Computed values

PBEsol on rescaled r²SCAN geometries (VASP) predicts that chlorine on a selenium site at an I2-type (0001) stacking fault in CdSe (#186) (charge state +1, relative to its bulk site on the lower-energy side of the polar fault) (remark: not checked against measurements; uncertain by about 0.01 eV from the potential step across the fault) has a site energy (0.4 Å from the fault's middle towards the anion face, in cubic stacking) of 0.032 eV, a site energy (3.1 Å from the fault's middle towards the cation face, in cubic stacking) of 0.054 eV and a site energy (4.0 Å from the fault's middle towards the anion face, in hexagonal stacking) of 0.003 eV.
RPBE on rescaled PBEsol geometries predicts that a foreign Ge atom on the (111) crystal face of Cu (#225) (close-packed B step (triangular riser) of the non-reconstructed (332) vicinal face, 11.7 Å terrace width, Ge line density 1 per 7.6 Å of step, reference state: Ge dopant in a topmost-layer Cu site midway across the terrace) (remark: not checked against measurements; sensitive to the k-mesh) has a site energy (in place of a step-edge Cu atom) of -0.15 eV, a site energy (in place of a top-layer Cu atom at the step's foot) of 0.40 eV, a site energy (attached to the step as an adatom, with the extra Cu atom at the bulk's energy) of 0.18 eV and a site energy (as an adatom on the terrace, with the extra Cu atom at the bulk's energy) of 0.79 eV.
PBEsol on rescaled r²SCAN geometries (VASP) gives the P vacancy at the coherent twin boundary on (111) in BP (F-43m) (a rotation twin, charge +1, relative to its site in the bulk on the polar fault's lower-energy side) (remark: not checked against measurements; uncertain by about 0.005 eV from the potential step across the fault) a site energy (1.0 Å from the fault's middle towards the cation face, in hexagonal stacking) of 0.165 eV, a site energy (1.6 Å from the fault's middle towards the anion face, in cubic stacking) of 0.097 eV and a site energy (4.3 Å from the fault's middle towards the anion face, in cubic stacking) of 0.016 eV.
HSE06 on r²SCAN geometries (VASP) predicts that oxygen substituting for silicon at a (0001) quadruple Shockley-type stacking fault, (4,4) in Zhdanov notation, in SiC (#186) (4H, Zhdanov symbol read toward the Si-face, q = 0, referenced to its hexagonal site in bulk) (remark: not checked against measurements) has a site energy (0.9 Å from the fault's middle towards the anion face, in hexagonal stacking) of -0.008 eV and a site energy (1.6 Å from the fault's middle towards the cation face, in cubic stacking) of -0.008 eV.
HSE06 on r²SCAN geometries (VASP) predicts that substitutional Mn solute on the Ga site at a coherent (111) twin boundary in GaP (#216) (rotation twin, q = -1, ΔE = E(defect at twin) − E(defect in bulk on the polar fault's lower-energy side)) (remark: not checked against measurements; uncertain by about 0.005 eV from the potential step across the fault) has a site energy (1.2 Å from the fault's middle towards the anion face, in hexagonal stacking) of -0.022 eV and a site energy (2.0 Å from the fault's middle towards the cation face, in cubic stacking) of -0.005 eV.
r²SCAN (VASP) gives substitutional In solute on the Ag site at a coherent (111) twin boundary in Ag (#225) (with respect to the same site in the bulk) (remark: not checked against measurements) a site energy (0.0 Å from the fault's middle, in hexagonal stacking) of -0.018 eV, a site energy (2.4 Å from the fault's middle, in cubic stacking) of -0.004 eV and a site energy (4.8 Å from the fault's middle, in cubic stacking) of 0.000 eV.
HSE06 on r²SCAN geometries (VASP) gives substitutional N on the Si site at the (111) extrinsic stacking fault in Si (#227) (charge 0, carrier retained (heavily doped case), bulk site taken as zero) (remark: not checked against measurements; the cell has little or no gap) a site energy (1.2 Å from the fault's middle, in cubic stacking) of -0.057 eV, a site energy (2.0 Å from the fault's middle, in hexagonal stacking) of -0.002 eV and a site energy (5.1 Å from the fault's middle, in cubic stacking) of -0.067 eV.
RPBE on rescaled PBEsol geometries predicts that a foreign Sn atom on the (111) crystal face of Rh (#225) (close-packed B step (triangular riser) of the non-reconstructed (332) vicinal face, 12.3 Å terrace width, Sn line density 1 per 8.0 Å of step, reference state: Sn dopant in a topmost-layer Rh site midway across the terrace) (remark: not checked against measurements) has a site energy (in place of a step-edge Rh atom) of -0.34 eV, a site energy (in place of a top-layer Rh atom at the step's foot) of 0.76 eV, a site energy (attached to the step as an adatom, with the extra Rh atom at the bulk's energy) of -0.12 eV and a site energy (as an adatom on the terrace, with the extra Rh atom at the bulk's energy) of 0.48 eV.